* 4H-SiC (P63mc) with a substitutional P concentration of 3.0×10²¹/cm³ (6.25% of Si lattice sites), periodic array of neutral dopants, site beside 4 C (quasi-cubic), at the undoped r2SCAN lattice, site symmetry 3m: DFT-r2SCAN (remark: the same calculation in HSE06 missed its lab check; another form is close in energy, and other methods may prefer it) relative SOC correction to m_opt for the undoped host with rigid bands at the same electron concentration n 0.0 %
* S-doped InAs (F-43m, 6.25% of As sites substituted, 1.1×10²¹ cm⁻³), periodically repeated neutral impurities, r2SCAN+rVV10 lattice of the pure host: DFT-r2SCAN (remark: the same calculation in HSE06 missed its lab check) relative SOC correction to m_opt for the undoped host with rigid bands at the same electron concentration n 0.0 %
* In-doped SiGe (F-43m, 7.3×10²⁰ cm⁻³, 3.12% of Ge sites substituted), ordered alloy, neutral dopants in a periodic supercell, undoped r2SCAN lattice parameters: DFT-r2SCAN (remark: the same calculation in HSE06 missed its lab check) Δm*_opt/m*_opt due to SOC (undoped host, rigid bands, same p) 8 %
* P-doped 4H-SiC (P6₃mc, 1.56% of C sites substituted, 7.6×10²⁰ cm⁻³), periodic array of neutral dopants, site beside 4 Si (hexagonal), at the undoped r2SCAN lattice, site symmetry 3m: DFT-r2SCAN (remark: the same calculation in HSE06 missed its lab check; another form is close in energy, and other methods may prefer it) relative SOC correction to m_opt for the undoped host with rigid bands at the same electron concentration n 0.0 %